Computed values

Ta₅WMo₆ (space group Immm, #71)
functional: r2SCAN meta-GGA
near-Fermi-level density of states (DOS, window half-width ≈ 0.4 eV): 0.599 states/eV per atom